crystal & case & method & remark & log10 of the fractional coverage of physisorbed or chemisorbed intact molecules in equilibrium with the gas at 250 °C, not counting reactions \\
\hline
amorphous SiO$_2$ surface with an OH density of 4.1 nm⁻² & bis(ethylcyclopentadienyl)ruthenium adsorbed on a full inhibitor layer of bis(dimethylamino)dimethylsilane (bound by SiMe2(NMe2)2 + H* → SiC4H12N* + C2H7N; 2.1 per nm²), 1.45 nm² cell, gas at 10 Pa & transition-state theory on HSE06-D3(BJ)//r²SCAN+rVV10 & not checked against measurements; one patch of a glass that a learned potential made; the slab has a lower form; with estimated vibrations & -6.9 \\